DFT results

Task: estimate the LAK result for Ti4CN [P2/c].
Answer: density of states within about 0.4 eV of the Fermi energy 0.500 states/eV per atom

Q: What does GGA-PBE give for TaNb5N6 [#155] (at 9 GPa)?
A: The density of states within about 0.4 eV of the Fermi energy is 0.115 states/eV per atom.

Task: estimate the r²SCAN result for Hf3Nb5C2N6 [Amm2] (+2% biaxial strain in the (001) plane, other dimensions held).
Answer: density of states within about 0.4 eV of the Fermi energy 0.324 states/eV per atom, E_strained − E_unstrained 18.14 meV atom⁻¹ and average in-plane normal stress (+ tensile, − compressive) 12.59 GPa

Q: What does r²SCAN give for Ge4Sb3Br3 [#11]?
A: The density of states within about 0.4 eV of the Fermi energy is 0.403 states/eV per atom.

Task: estimate the GGA-PBEsol result for Co3Ni2Si10 [#71] (-3% biaxial strain in the (001) plane).
Answer: density of states within about 0.4 eV of the Fermi energy 0.204 states/eV per atom and average in-plane normal stress (+ tensile, − compressive) -12.18 GPa

Task: estimate the GGA-PBE result for Mo4AlSe8 [#216] (remark: doubtful).
Answer: density of states within about 0.4 eV of the Fermi energy 0.373 states/eV per atom and electron spin polarization in an energy window around EF -25.25 %

Q: What does GGA-PBE give for Ti2CN [#8]?
A: The density of states within about 0.4 eV of the Fermi energy is 0.307 states/eV per atom.

Q: What does GGA-PBEsol give for TiTaAl2 [#12]?
A: The density of states within about 0.4 eV of the Fermi energy is 0.633 states/eV per atom.

Q: What does r²SCAN give for Fe2CoNi [#38] (remark: doubtful: it relaxed to a cell whose proportions differ from the given one's by over 8%)?
A: The density of states within about 0.4 eV of the Fermi energy is 0.766 states/eV per atom, the electron spin polarization in an energy window around EF is -65.32 % and the maximum local spin moment is 3.086 μ_B.

Task: estimate the GGA-PBE result for C7Si5 [#8].
Answer: density of states within about 0.4 eV of the Fermi energy 0.084 states/eV per atom

Task: estimate the LAK result for Hf2VN3 [#164] (+2.4% biaxial strain in the (11-20) plane).
Answer: density of states within about 0.4 eV of the Fermi energy 0.398 states/eV per atom

Q: What does r²SCAN give for CrTiCN [Pmmm]?
A: The density of states within about 0.4 eV of the Fermi energy is 0.072 states/eV per atom and the maximum local spin moment is 2.531 μ_B.